| crystal | symmetry | system | method | computed energy gap [eV] |
|---|---|---|---|---|
| YScMn2CSi2(010) slab | Cm | 7.4 Å film | optB88-vdW | 0.0 |
| SrZnCl4 | I41/a | (001) surface, 10.7 Å film | HSE06 hybrid DFT | 5.9 |
| WAl | - | (001) film, about 12 Å thick ({100} on the underlying cubic axes), with Si for the outermost Al | mTASK | 0.0 |
| La2PtN2 | Fmmm | - | vdW-DF3-opt1 | 0.0 |
| SrNiGa3(100) slab | I4mm | 10.7 Å film | HSE12s | 0.0 |
| Ba2VS4 | I4/mmm | - | HSE06 hybrid DFT | 0.0 |
| Sc5Sb4S | I4/mmm | (001) surface, 14.2 Å film | v2-sregTM | 0.0 |
| Hf3Ti2N5 | I4/mmm | - | HISS | 0.0 |